DFT (PBEsol) run on HfZrAlSi in Amm2, No. 38 finished: volume = 18.0 Å³/atom
DFT (r2SCAN) run on SnBrF in Pna2_1, No. 33 finished: volume = 25.8 Å³/atom
DFT (r2SCAN) run on K5Na2Mg7H8F13 in P-4m2, No. 115 finished: volume = 12.3 Å³/atom
r2SCAN+rVV10 run on Sr8Ga2O in C2/m, No. 12 finished: volume = 39.0 Å³/atom